Computed values

Task: estimate the DFT (r2SCAN) result for FeMn3 in Immm.
Answer: spectral width of the hyperbolic region 0.00 eV, C*ab 6, lightness in CIE L*a*b* colour space 83, red–green coordinate a* -2, b* value 6 and minimum plasma frequency over polarization directions 2.54 eV

Q: What does DFT (r2SCAN) give for HgCu2GeTe4 in I-4?
A: The spectral width of the hyperbolic region is 0.00 eV, the C*ab is 7, the lightness in CIE L*a*b* colour space is 67.9, the red–green coordinate a* is -3, the b* value is 6 and the solar absorptance αs (flat surface) is 63 %.

Task: estimate the DFT (r2SCAN) result for Zn4Ni4Sr3 in Immm.
Answer: spectral width of the hyperbolic region 0.00 eV, C*ab 2, lightness in CIE L*a*b* colour space 82, red–green coordinate a* 0.00, b* value -2 and minimum plasma frequency over polarization directions 2.81 eV

Q: What does DFT (r2SCAN) give for NbHfN in P4/nmm?
A: The spectral width of the hyperbolic region is 0.00 eV, the C*ab is 21, the lightness in CIE L*a*b* colour space is 76.6, the red–green coordinate a* is 7, the b* value is 20 and the minimum plasma frequency over polarization directions is 4.33 eV.

Task: estimate the DFT (r2SCAN) result for SrInBi in P4/nmm.
Answer: spectral width of the hyperbolic region 0.00 eV, C*ab 5, lightness in CIE L*a*b* colour space 80, red–green coordinate a* -1, b* value -4 and minimum plasma frequency over polarization directions 2.58 eV

Task: estimate the DFT (r2SCAN) result for MnAl12 in Im-3.
Answer: spectral width of the hyperbolic region 0.00 eV, C*ab 1, lightness in CIE L*a*b* colour space 89.4, red–green coordinate a* -1, b* value -1 and minimum plasma frequency over polarization directions 4.44 eV

Task: estimate the r²SCAN+rVV10 result for Ho5TeS4 in R-3m.
Answer: spectral width of the hyperbolic region 0.00 eV, C*ab 39, lightness in CIE L*a*b* colour space 82, red–green coordinate a* 3, b* value 38.7 and minimum plasma frequency over polarization directions 2.73 eV

Task: estimate the DFT (r2SCAN) result for Ga3CoYGe in I4mm.
Answer: spectral width of the hyperbolic region 0.00 eV, C*ab 2, lightness in CIE L*a*b* colour space 78, red–green coordinate a* 1, b* value 1 and minimum plasma frequency over polarization directions 1.81 eV

Task: estimate the DFT (r2SCAN) result for La3Zn3Ga2 in Cmcm.
Answer: spectral width of the hyperbolic region 0.00 eV, C*ab 1, lightness in CIE L*a*b* colour space 81, red–green coordinate a* -1, b* value 0.0 and minimum plasma frequency over polarization directions 2.25 eV

Q: What does DFT (r2SCAN) give for Pd5Se4 in P21/c?
A: The spectral width of the hyperbolic region is 0.00 eV, the C*ab is 8, the lightness in CIE L*a*b* colour space is 80, the red–green coordinate a* is 1, the b* value is 8 and the minimum plasma frequency over polarization directions is 2.52 eV.

Task: estimate the DFT (r2SCAN) result for Ru4TaHf3 in P4/mmm.
Answer: spectral width of the hyperbolic region 0.00 eV, C*ab 1, lightness in CIE L*a*b* colour space 75.5, red–green coordinate a* 0.00, b* value -1 and minimum plasma frequency over polarization directions 3.29 eV

Q: What does DFT (r2SCAN) give for ReTi2 in P-3m1?
A: The spectral width of the hyperbolic region is 0.00 eV, the C*ab is 3, the lightness in CIE L*a*b* colour space is 78.3, the red–green coordinate a* is -1, the b* value is 3 and the minimum plasma frequency over polarization directions is 3.57 eV.

Q: What does r²SCAN+rVV10 give for Sc4SbS2 in C2/m?
A: The spectral width of the hyperbolic region is 0.00 eV, the C*ab is 7, the lightness in CIE L*a*b* colour space is 73.5, the red–green coordinate a* is 0.00, the b* value is 7 and the minimum plasma frequency over polarization directions is 2.14 eV.

Task: estimate the DFT (r2SCAN) result for Cu15Pr2Li2 in R-3m.
Answer: spectral width of the hyperbolic region 0.00 eV, C*ab 6, lightness in CIE L*a*b* colour space 83.1, red–green coordinate a* 1, b* value 6 and minimum plasma frequency over polarization directions 3.04 eV

Task: estimate the DFT (r2SCAN) result for SrLaBi in I4/mmm.
Answer: spectral width of the hyperbolic region 0.37 eV, C*ab 5, lightness in CIE L*a*b* colour space 66, red–green coordinate a* 0.00, b* value -5 and minimum plasma frequency over polarization directions 0.74 eV

Q: What does DFT (r2SCAN) give for WTa3B4 in Amm2?
A: The spectral width of the hyperbolic region is 0.00 eV, the C*ab is 8, the lightness in CIE L*a*b* colour space is 78.8, the red–green coordinate a* is -1, the b* value is 8 and the minimum plasma frequency over polarization directions is 4.80 eV.